| formula | space group | system | method | remark | result |
|---|---|---|---|---|---|
| W | Im$\bar{3}$m, cubic | oxygen interstitial, most stable site, O next to 4 W | r2SCAN | - | Bader charge of O -1.27 e; Bader volume of O 7.5 Å³ |
| TiAlN2 | I41/amd | H trapped at a vacancy of Ti, H next to 1 N, one Al atom moved from its own site to a site of Ti, including the vacancy's formation, H taken from H2 gas, removed Ti referred to the pure element | PBEsol on rescaled r2SCAN geometries | not checked against measurements | solution energy (without zero-point energy) 3.10 eV; solution energy (with zero-point energy from r2SCAN) 3.27 eV |
| polar orthorhombic (Pca21) ZrO2 with Lu on 6.25% of the cation sites and compensating vacancies on 1.56% of the O sites | - | stress-free, one quasi-random Zr30Lu2O63 cell | PBEsol | not checked against measurements | mean optical permittivity 5.43 |
| α-quartz SiO2 | P3221 | Ge on Si's site next to a vacancy of O, charge +2, atom: O with 1 Si at 1.68 Å and 1 Ge at 1.69 Å, 1.7 Å from the defect | PBEsol ΔSCF on r2SCAN geometries | such values missed their lab check; an unsure alignment | core-level O 1s binding-energy shift (relative to the perfect crystal) 2.37 eV |
| polar orthorhombic (Pca21) ZrO2 with Mg on 3.12% of the cation sites and compensating vacancies on 1.56% of the O sites | - | (111) film at +3% biaxial strain, one quasi-random Zr31MgO63 cell, uniform polarization reversal with the polar and spacer layers swapping roles | r2SCAN+rVV10 | the polar phase is strongly distorted | volume per cation site (at the transition state) 34.86 Å³; calculated band gap (at the transition state) 4.2 eV |
| diamond cubic Si | Fd-3m | Au on Si's site next to interstitial H, charge 0, spin 1, about Cs symmetry, nucleus: Si with 3 Si at 2.33 to 2.35 Å and 1 Au at 2.36 Å, 2.36 Å from the atom with the most spin | DD-PBE0 on HSE06 geometries | the ground state is unsure; the isotropic part lacks core polarization | isotropic ²⁹Si hyperfine coupling a -10.5 MHz; axial ²⁹Si hyperfine coupling b (A∥ = a + 2b) -5.45 MHz |
| Pb$_2$ZrTiO$_6$ | R3m, rhombohedral | tungsten substituting for lead, on the 3a site with 9 O neighbours at a mean 2.77 Å | r2SCAN | - | distance from the W atom to its nearest neighbour, O (charge 0) 2.03 Å; displacement of the W atom from the lattice site (charge 0) 1.27 Å; distance from the W atom to its nearest neighbour, O (charge -2) 2.11 Å; displacement of the W atom from the lattice site (charge -2) 1.46 Å; distance from the W atom to its nearest neighbour, O (charge -4) 2.12 Å; displacement of the W atom from the lattice site (charge -4) 1.51 Å |
| H loss from adsorbed Mo(C$_6$H$_6$)(NH$_3$) to give Mo(C$_6$H$_6$)(NH$_2$)* and H* on β-Mo$_2$N(001) with Mo/N termination | - | - | optB88-vdW//rev-vdW-DF2 | the same calculation in rev-vdW-DF2 missed its lab check; close to its periodic image, so may depend on the cell's size | activation barrier from the adsorbed reactant 0.97 eV |